At the MS2 level, Ta2O4Te [C2/m] (at 6 GPa) (remark: doubtful) shows an electronic DOS in a window of about ±0.2 eV centered on the Fermi energy of 0.093 states/eV per atom.